Calculated properties

tetragonal Ni₆FeMn (P4/mmm) | GGA-PBEsol | calculated density 8.966 g/cm³ | mean distance to the closest neighbouring atom 2.461 Å | lattice constant a 3.499 Å | length of lattice vector c 7.003 Å | mean bond length between the Fe site and its 12 nearest neighbours 2.462 Å
tetragonal NbHfCaSrO₆ (I-4) | GGA-PBEsol | calculated density 6.419 g/cm³ | mean distance to the closest neighbouring atom 2.124 Å | lattice constant a 5.607 Å | length of lattice vector c 8.147 Å | mean bond length between the Nb site and its 6 nearest neighbours 2.016 Å